[DFT (r2SCAN)] GaAs [F-43m], C on Ga's site at the Ga core of the 30° Shockley partial, Burgers vector 1/6⟨112⟩, line along ⟨110⟩, glide plane (111), core structure: glide set, with its core atoms paired along the line, one defect per 16.0 Å of line: nearest-neighbor distance of C in bulk, q = +1 = 2.11 angstrom, q_Löwdin(C), bulk, defect charge +1 = -0.46 e